Simulation summary

hydroxylated α-cristobalite SiO₂(101) (single silanols, 4.9 OH/nm²), O atom (in ClH3MoO3; bonded to H and Mo; accepting an H bond from O; one of 2 alike) of the adsorbed product of the step O-MoCl2(OH)2* + H2O → O-MoCl(OH)3* + HCl (earlier: MoCl5 binds at O-H and loses Cl as HCl, then H2O replaces the grafted group's Cl with OH, releasing HCl (twice)), θ = 0.61 nm⁻² by PBEsol ΔSCF on r2SCAN+rVV10 geometries (remark: its lab check passed, but had no case like this; the product may have lower forms) -> O 1s XPS binding energy referred to the vacuum level of the surface before adsorption and calibrated to a single measured peak 537.37 eV, binding energy offset of the oxygen 1s photoemission peak from the substrate's own peak -0.57 eV
bare m-HfO₂(1̄11) surface, surface O atom (bonded to 3 Hf, and to Mo of the adsorbate; 0.6 Å below the adsorbate-free surface's top heavy atom) beside the adsorbed product of the step MoF6 → MoF5* + F*, θ = 0.76 nm⁻² by PBEsol ΔSCF on r2SCAN+rVV10 geometries (remark: its lab check passed, but had no case like this; the product may have lower forms) -> O 1s XPS binding energy referred to the vacuum level of the surface before adsorption and calibrated to a single measured peak 535.92 eV, binding energy offset of the oxygen 1s photoemission peak from the substrate's own peak 0.27 eV
hydroxyl-terminated α-Al₂O₃(0001) at a bridging OH coverage of 15.3 nm⁻², surface O atom (bonded to H and Al, and to Al of the adsorbate; donating 2 H bonds to O; 0.2 Å above the adsorbate-free surface's top heavy atom) beside the adsorbed product of the step O-H* + O-AlMe2* → (O)2AlMe* + CH4 (earlier: AlMe3 monomer binds at O-H and loses Me as CH4), θ = 0.73 nm⁻² by PBEsol ΔSCF on r2SCAN+rVV10 geometries (remark: its lab check passed, but had no case like this; the product may have lower forms) -> O 1s XPS binding energy referred to the vacuum level of the surface before adsorption and calibrated to a single measured peak 536.25 eV, binding energy offset of the oxygen 1s photoemission peak from the substrate's own peak 1.91 eV